Compound, System, Functional, Remark, Result
a-InGaZnO4 at a low density of 4.75 g/cm³, "In atom (bonded to 6 O at 2.05 to 2.33 Å), defect-free, melt-quenched sample 1", r2SCAN, "such values missed their lab check, which had only other elements; a learned potential made the glass", ¹¹⁵In quadrupole coupling C_Q (eQV_zz/h) -241 MHz; EFG asymmetry parameter η 0.61
amorphous indium-zinc oxide (5:1 In:Zn), "In atom (bonded to 6 O; to 5 O without the defect; 2.63 Å from the defect) at interstitial H (charge -1; as a hydroxyl; nearest metals In at 2.4 Å, In at 2.6 Å, In at 2.6 Å, In at 2.9 Å and In at 3.0 Å)", r2SCAN, "such values missed their lab check, which had only other elements; a learned potential made the glass; it may ionize in a larger cell; metals trap two of the electrons, and in HSE06 such forms are almost never as stable as charge +1; includes a lasting rearrangement of the glass", ¹¹⁵In quadrupole coupling C_Q (eQV_zz/h) 106 MHz; EFG asymmetry parameter η 0.68
amorphous In-Ga-Zn oxide (In:Ga:Zn = 2:1:1), "In atom (bonded to 6 O at 2.06 to 2.61 Å), defect-free, quenched sample 3", HSE06 on r2SCAN geometries, "such values missed their lab check, which had only other elements; a learned potential made the glass", ¹¹⁵In quadrupole coupling C_Q (eQV_zz/h) 319 MHz
amorphous In-Ga-Zn oxide (In:Ga:Zn = 3:1:1), "In atom (bonded to 6 O at 2.05 to 2.47 Å), defect-free, quenched sample 4", r2SCAN with semicore states, "such values missed their lab check, which had only other elements; a learned potential made the glass", ¹¹⁵In quadrupole coupling C_Q (eQV_zz/h) 224 MHz
amorphous form of In2O3, "In atom (bonded to 5 O; 2.51 Å from the defect) at interstitial H (charge +1; as a hydroxyl; nearest metals In at 2.5 Å, In at 2.5 Å, In at 2.7 Å, In at 2.8 Å and In at 2.9 Å)", HSE06 on r2SCAN geometries, "such values missed their lab check, which had only other elements; a learned potential made the glass", ¹¹⁵In quadrupole coupling C_Q (eQV_zz/h) 182 MHz
amorphous indium-zinc oxide (1:1 In:Zn), "In atom (bonded to 5 O; to 6 O without the defect; 2.41 Å from the defect) at an O vacancy (charge +2; the missing O was bonded to 3 In and 2 Zn; nearest metals In at 2.0 Å, In at 2.4 Å, Zn at 2.5 Å, Zn at 2.7 Å and In at 2.7 Å)", LAK on r2SCAN geometries, "such values missed their lab check, which had only other elements; a learned potential made the glass", ¹¹⁵In quadrupole coupling C_Q (eQV_zz/h) -292 MHz
amorphous In-Ga-Zn oxide (In:Ga:Zn = 10:1:1), "In atom (bonded to 5 O; 3.85 Å from the defect) at an O vacancy holding two H (charge +2; as one H on metal and a hydroxyl; the missing O was bonded to 3 In and 1 Zn; nearest metals In at 1.9 Å, In at 2.3 Å, Zn at 2.6 Å, In at 2.8 Å and In at 3.4 Å)", r2SCAN, "such values missed their lab check, which had only other elements; a learned potential made the glass", ¹¹⁵In quadrupole coupling C_Q (eQV_zz/h) 178 MHz; EFG asymmetry parameter η 0.52
"In-Ga-Zn oxide (amorphous, 3:1:2 metal atomic ratio)", "In atom (bonded to 5 O at 2.07 to 2.54 Å), defect-free, melt-quenched sample 2", LAK on r2SCAN geometries, "such values missed their lab check, which had only other elements; a learned potential made the glass", ¹¹⁵In quadrupole coupling C_Q (eQV_zz/h) 197 MHz
amorphous indium-gallium oxide (3:1 In:Ga), "In atom (with a share of the trapped electrons; neighbours O at 2.15, 2.18, 2.19 and 2.20 Å; nearest metal In at 2.97 Å; 2.79 Å from the defect) at interstitial H (charge -1; as a hydroxyl; nearest metals In at 2.5 Å, In at 2.7 Å, In at 2.7 Å, In at 2.7 Å and In at 2.8 Å)", LAK on r2SCAN geometries, "such values missed their lab check, which had only other elements; a learned potential made the glass; it may ionize in a larger cell; metals trap two of the electrons, and in HSE06 such forms are almost never as stable as charge +1", ¹¹⁵In quadrupole coupling C_Q (eQV_zz/h) 257 MHz; EFG asymmetry parameter η 0.22
amorphous indium-zinc oxide (1:5 In:Zn), "In atom (bonded to 5 O; 3.78 Å from the defect) at an O vacancy (charge 0; the missing O was bonded to 4 Zn; nearest metals Zn at 1.7 Å, Zn at 1.9 Å, Zn at 2.1 Å, Zn at 2.8 Å and Zn at 2.9 Å)", HSE06 on r2SCAN geometries, "such values missed their lab check, which had only other elements; a learned potential made the glass; it may ionize in a larger cell", ¹¹⁵In quadrupole coupling C_Q (eQV_zz/h) -154 MHz
"In-Ga-Zn oxide (amorphous, 4:2:3 metal atomic ratio)", "In atom (bonded to 6 O at 2.13 to 2.27 Å), defect-free, melt-quenched sample 1", HSE06 on r2SCAN geometries, "such values missed their lab check, which had only other elements; a learned potential made the glass", ¹¹⁵In quadrupole coupling C_Q (eQV_zz/h) -124 MHz
amorphous In-Zn oxide (In:Zn = 2:1), "In atom (bonded to 6 O at 2.07 to 2.52 Å), defect-free, quenched sample 2", HSE06 on r2SCAN geometries, "such values missed their lab check, which had only other elements; a learned potential made the glass", ¹¹⁵In quadrupole coupling C_Q (eQV_zz/h) -292 MHz